Computed values

compound	system	functional	remark	result
the reaction SiHCl3* → SiHCl2* + Cl* on Si-terminated NbSi2(10-12) precovered with 16.9 Nb per nm²	1.53 nm² cell	r2SCAN+rVV10//rev-vdW-DF2	the same calculation in rev-vdW-DF2 missed its lab check on clean surfaces' barriers; the surface itself rearranges; the layer rearranges into a lower form than its reference; an adsorbed state may be short-lived; it may split as it lands; counts from the reactant's rearranged layer; the layer is metastable; the path may rise further; only an estimate, as no saddle converged; a reactant or product has no intact minimum	ETS − EIS, with the adsorbed reactant as initial state 0.23 eV
the reaction C2H5* → CH3* + CH2* on Al-terminated D023-ZrAl3(110)	-	r2SCAN+rVV10//rev-vdW-DF2	the same calculation in rev-vdW-DF2 missed its lab check	ETS − EIS, with the adsorbed reactant as initial state 1.83 eV
the reaction Al(CH3)I* → Al(CH3)* + I* on Al/Cu-terminated η2-CuAl(001) (axes b < c < a)	-	rev-vdW-DF2	this method missed its lab check; the saddle has no imaginary mode on a rigid slab	ETS − EIS, with the adsorbed reactant as initial state 0.22 eV
reaction SiCl4* → SiCl3* + Cl* on Co/Si-terminated CoSi(100) precovered with 1.9 (Cp) per nm²	lateral cell area: 1.56 nm²	optB88-vdW//rev-vdW-DF2	the same calculation in rev-vdW-DF2 missed its lab check on clean surfaces' barriers; DFT didn't follow the whole path	ETS − EIS, with the adsorbed reactant as initial state 0.40 eV
SiH2Cl2(ad) → SiH2Cl(ad) + Cl(ad) on RuSi(110) (CsCl prototype, Ru/Si-terminated) with CO precoverage 6.2 nm⁻²	lateral cell area: 0.97 nm²	r2SCAN+rVV10//rev-vdW-DF2	the same calculation in rev-vdW-DF2 missed its lab check on clean surfaces' barriers	ETS − EIS, with the adsorbed reactant as initial state 1.00 eV; transition-state level on the energy profile, with the gas-phase reactant as zero -0.30 eV; transition-state energy relative to that on the clean surface, both referenced to the gas phase 0.57 eV
the reaction AlH3(N(CH3)3)* → AlH3* + N(CH3)3* on Rh(111) precovered with 9.9 F per nm²	1.01 nm² cell	r2SCAN+rVV10//rev-vdW-DF2	the same calculation in rev-vdW-DF2 missed its lab check on clean surfaces' barriers; an adsorbed state may be short-lived; it may split as it lands; the energy of spin polarization is rev-vdW-DF2's; the slab's lower magnetic state isn't used	ETS − EIS, with the adsorbed reactant as initial state 2.55 eV
Si2H6* dissociation to SiH3SiH2* + H* on Si/Mo(321) with 5.4 Si atoms/nm²	lateral cell area: 1.11 nm²	r2SCAN+rVV10//rev-vdW-DF2	the same calculation in rev-vdW-DF2 missed its lab check on clean surfaces' barriers; an adsorbate has partly split; it may split as it lands	ETS − EIS, with the adsorbed reactant as initial state 0.18 eV
dissociation of adsorbed Mo(CO)6 into adsorbed Mo(CO)5 and CO on the Si-terminated Mo5Si3(110) surface	-	r2SCAN+rVV10//rev-vdW-DF2	the same calculation in rev-vdW-DF2 missed its lab check	ETS − EIS, with the adsorbed reactant as initial state 0.58 eV; transition-state level on the energy profile, with the gas-phase reactant as zero 0.16 eV
reaction Al(CH3CH(CH2)CH3)(dmap)* → Al(CH3CH(CH2)CH3)* + dmap* on Al-terminated NiAl(100)	dmap: 1-dimethylamino-2-propoxide	RPBE//rev-vdW-DF2	DFT didn't follow the whole path	ETS − EIS, with the adsorbed reactant as initial state 0.59 eV
reaction Pt(CH3)3(Cp)* → Pt(CH3)2(Cp)* + CH3* on Si-terminated PtSi(011) (axes b < a < c) precovered with 5.7 I per nm²	lateral cell area: 1.58 nm²	rev-vdW-DF2	this method missed its lab check on clean surfaces' barriers; the surface itself rearranges	ETS − EIS, with the adsorbed reactant as initial state 1.11 eV; transition-state level on the energy profile, with the gas-phase reactant as zero 0.68 eV
the reaction SiHBr2* → SiHBr* + Br* on Si-terminated HfSi(210) (axes b < c < a)	-	r2SCAN+rVV10//rev-vdW-DF2	the same calculation in rev-vdW-DF2 missed its lab check	ETS − EIS, with the adsorbed reactant as initial state 0.10 eV
the reaction TiCl* → Ti* + Cl* on Si/Ti-terminated Ti5Si3(0001)	-	RPBE//rev-vdW-DF2	-	ETS − EIS, with the adsorbed reactant as initial state 0.54 eV
the reaction Al(CH3)2Cl* → Al(CH3)2* + Cl* on Al-terminated Al3Ti(110) precovered with 3.6 N(CH3)2 per nm²	1.4 nm² cell	rev-vdW-DF2	this method missed its lab check on clean surfaces' barriers; an adsorbed state may be short-lived; the layer rearranges into a higher form than its reference, and a lower one may exist	ETS − EIS, with the adsorbed reactant as initial state 0.37 eV
the reaction TaCl5* → TaCl4* + Cl* on Si-terminated TaSi2(10-12) precovered with 13.8 H per nm²	1.53 nm² cell	optB88-vdW//rev-vdW-DF2	the same calculation in rev-vdW-DF2 missed its lab check on clean surfaces' barriers; the surface itself rearranges	ETS − EIS, with the adsorbed reactant as initial state 0.94 eV
breakdown of Si(CH3)3(OH) already adsorbed on tungsten (110) into Si(CH3)3* and OH*	-	RPBE//rev-vdW-DF2	-	ETS − EIS, with the adsorbed reactant as initial state 1.03 eV; transition-state level on the energy profile, with the gas-phase reactant as zero 0.85 eV
bond-breaking step Ti(CH3)Cl2* → TiCl2* + CH3* on C54-TiSi2(131) (a < b < c) terminated in Si/Ti	-	optB88-vdW//rev-vdW-DF2	the same calculation in rev-vdW-DF2 missed its lab check	ETS − EIS, with the adsorbed reactant as initial state 0.34 eV
splitting of surface-bound CH3CH(CH3)OH into surface-bound CH3CH(CH2)OH and one hydrogen adatom on ruthenium (0001) precovered with methylcyclopentadienyl at an areal density of 1.9 nm⁻²	lateral cell area: 1.59 nm²	RPBE//rev-vdW-DF2	the reactant is unbound in this method, so this means little	ETS − EIS, with the adsorbed reactant as initial state 1.19 eV
the reaction AlH(N(CH3)2)* → Al(N(CH3)2)* + H* on Al/Cu-terminated θ-CuAl2(101)	-	RPBE//rev-vdW-DF2	-	ETS − EIS, with the adsorbed reactant as initial state 0.63 eV
reaction Co(CH3C(CH2)CH3)(tmeda)Cl* → Co(tmeda)Cl* + CH3C(CH2)CH3* on Al/Co-terminated CoAl(110)	tmeda: tetramethylethylenediamine	RPBE//rev-vdW-DF2	a bond is so stretched that an adsorbate may be little more than its pieces	ETS − EIS, with the adsorbed reactant as initial state 0.26 eV
reaction AlI* → Al* + I* on Al-terminated Al3Ta(110) precovered with 17.2 Al per nm²	lateral cell area: 1.4 nm²	rev-vdW-DF2	this method missed its lab check on clean surfaces' barriers; the surface itself rearranges	ETS − EIS, with the adsorbed reactant as initial state 0.39 eV; reverse barrier referenced to the products adsorbed separately 0.29 eV; transition-state level on the energy profile, with the gas-phase reactant as zero -1.36 eV
reaction Ir(EtCp)(CO)2* → Ir(cyclo[C(CHCH3)CHCHCHCH])(CO)2* + H* on Ir(111) precovered with 5.6 NH per nm²	lateral cell area: 1.61 nm²	RPBE//rev-vdW-DF2	the layer rearranges into a higher form than its reference, and a lower one may exist; an adsorbate's ring lies on the surface, and has nearly left its metal; the layer has a lower arrangement that the search missed; the search may have missed a lower arrangement of the layer	ETS − EIS, with the adsorbed reactant as initial state 0.90 eV
surface reaction SiH2Cl2* → SiH2Cl* + Cl* over NiSi(111) (Ni/Si termination) at an iPr-dad coverage of 0.6 per nm²	1.54 nm² cell, iPr-dad: 1,4-diisopropyl-1,4-diazabutadiene	rev-vdW-DF2	this method missed its lab check on clean surfaces' barriers; the path may rise further; only an estimate, as no saddle converged	ETS − EIS, with the adsorbed reactant as initial state 0.19 eV; reverse barrier referenced to the products adsorbed separately 1.59 eV; transition-state level on the energy profile, with the gas-phase reactant as zero -0.29 eV
O-elimination step cyclo[C(CH3)(O)CHCHCHCH]* → (MeCp)* + O* on a Pt(111) slab	-	rev-vdW-DF2	this method missed its lab check	ETS − EIS, with the adsorbed reactant as initial state 0.95 eV
ScI3(ad) → ScI2(ad) + I(ad) on Al/Sc-terminated Al3Sc(111) precovered with 10.3 × 10¹⁴ H atoms/cm²	lateral cell area: 1.16 nm²	rev-vdW-DF2	this method missed its lab check on clean surfaces' barriers; the barrier may be too high, as the path starts above the reactants' lowest state; the saddle has no imaginary mode on a rigid slab	ETS − EIS, with the adsorbed reactant as initial state 0.81 eV; transition-state level on the energy profile, with the gas-phase reactant as zero -1.99 eV; transition-state energy relative to that on the clean surface, both referenced to the gas phase 0.91 eV
dissociation step *CHCN → *CH + *CN on the (110) facet of CoSi2 terminated by both Co and Si	-	optB88-vdW//rev-vdW-DF2	the same calculation in rev-vdW-DF2 missed its lab check; the barrier may be too low, as DFT didn't follow the whole path	ETS − EIS, with the adsorbed reactant as initial state 1.19 eV
reaction Al(CH3)2(Cp)* → Al(CH3)(Cp)* + CH3* on Al-terminated RuAl(100)	-	optB88-vdW//rev-vdW-DF2	the same calculation in rev-vdW-DF2 missed its lab check; an adsorbate's ring lies on the surface, and has nearly left its metal	ETS − EIS, with the adsorbed reactant as initial state 0.78 eV
reaction Ni(tmeda)Cl* → Ni(tmeda)* + Cl* on Ni(111)	tmeda: tetramethylethylenediamine	rev-vdW-DF2	this method missed its lab check	ETS − EIS, with the adsorbed reactant as initial state 0.06 eV
elementary step Cu(CH3NC(CH3)NCH2)(ads) → Cu(ads) + CH3NC(CH3)NCH2(ads) on the Cu(111) surface	-	optB88-vdW//rev-vdW-DF2	the same calculation in rev-vdW-DF2 missed its lab check	ETS − EIS, with the adsorbed reactant as initial state 0.26 eV
reaction Al(N(CH3)2)2* → Al(N(CH3)2)* + N(CH3)2* on Al/Rh-terminated RhAl(110) precovered with 11.9 Al per nm²	lateral cell area: 1.01 nm²	r2SCAN+rVV10//rev-vdW-DF2	the same calculation in rev-vdW-DF2 missed its lab check on clean surfaces' barriers	ETS − EIS, with the adsorbed reactant as initial state 0.85 eV; reverse barrier referenced to the products adsorbed separately 1.26 eV; transition-state energy relative to that on the clean surface, both referenced to the gas phase 0.54 eV
the reaction SiH3CH3* → SiH2CH3* + H* on Si-terminated tetragonal MoSi2(112) precovered with 6.5 Br per nm²	1.24 nm² cell	rev-vdW-DF2	this method missed its lab check on clean surfaces' barriers; the surface itself rearranges; the layer has a lower arrangement that the search missed; the layer rearranges into a higher form than its reference, and a lower one may exist	ETS − EIS, with the adsorbed reactant as initial state 1.18 eV
reaction Al(CH3)2Cl* → Al(CH3)Cl* + CH3* on Al-terminated γ-TiAl(110) precovered with 17.5 Al per nm²	lateral cell area: 1.37 nm²	rev-vdW-DF2	this method missed its lab check on clean surfaces' barriers; an adsorbed state may be short-lived; the barrier may be too high, as the path starts above the reactants' lowest state	ETS − EIS, with the adsorbed reactant as initial state 0.52 eV
scission of SiH3CH3* into CH3* and SiH3* on Si-terminated WSi2 (112) in its tetragonal form, precovered with 18.5 W atoms per nm²	lateral cell area: 1.24 nm²	rev-vdW-DF2	this method missed its lab check on clean surfaces' barriers; an adsorbed state may be short-lived; it may split as it lands; the layer is metastable; only an estimate, as no saddle converged; further bonds break past the saddle	ETS − EIS, with the adsorbed reactant as initial state 0.03 eV